Simulation summary

Q: What does r2SCAN+rVV10 give for Sr:Hf0.5Zr0.5O2 in the antipolar Pbca phase, 3.12 cation% Sr, with compensating V_O on 1.56% of O sites (clamped to the polar phase's (111) plane at -2% biaxial strain, in its own lowest orientation, one quasi-random Zr16Hf15SrO63 cell)?
A: The effective coordination of O atoms is 3.4 and the average first-shell bond length of O is 2.125 Å.

Task: estimate the r2SCAN on HSE06 geometries result for the F_i–B_Si center in 4H-SiC (4H polytype, charge -1, spin 1/2, on the quasi-cubic site of Si, about C1 symmetry, nucleus: Si with 4 C at 1.83 to 1.91 Å, 1.83 Å from the atom with the most spin) (remark: this charge is never the stable one; the isotropic part lacks core polarization).
Answer: isotropic hyperfine constant a(²⁹Si) -25.8 MHz and ²⁹Si anisotropic HFCC A_aniso (A∥ = A_iso + 2A_aniso) -0.95 MHz

Task: estimate the r2SCAN+rVV10 result for the reaction O-H* + HfCp(NMe2)3 → O-Hf(C5H5)(NMe2)2* + HNMe2 (first ligand exchange) on OH-functionalized amorphous InGaZnO4 (6.9 groups/nm²) (1.16 nm² cell) (remark: this method missed its lab check on barriers; a barrierless path may exist; a higher saddle may lie on the way; one patch of a glass that a learned potential made).
Answer: activation energy from the adsorbed state 1.21 eV, TS energy relative to isolated reactants -1.40 eV, activation barrier for the reverse reaction, starting from the adsorbed products 0.92 eV and overall activation energy (maximum energy increase from any state to any later state, including desorption) 1.21 eV

Task: estimate the HSE result for interstitial O near the interface of amorphous SiO2 on amorphous InGaZnO4 (1.8 Å into the amorphous InGaZnO4 from interface 1, bonded to 1 In + 1 Si + 1 Zn at charge +2, bonded to 1 In + 1 Si + 1 Zn at charge -2) (remark: one site in one model; includes a wider rearrangement of the stack; the defect moves or rebonds away from this site; not converged with the cell's size; its depth differs with its charge; this method missed its lab check).
Answer: (0/-2) charge transition level above the VBM of amorphous InGaZnO4 1.87 eV, trap level (0/-2) below EC of a-InGaZnO4 0.75 eV, (0/-2) charge transition level above the VBM of amorphous SiO2 2.28 eV and trap level (0/-2) below EC of a-SiO2 5.20 eV